calcium sulfide (CaS₂) (Immm); SevenNet-l3i5 (machine-learned potential); E_form -1.33 eV/atom
sodium silver fluoride (NaAgF₂) (R3̄m); r²SCAN+D4 (remark: doubtful: it includes the strain energy of another functional's geometry); E_form -2.06 eV/atom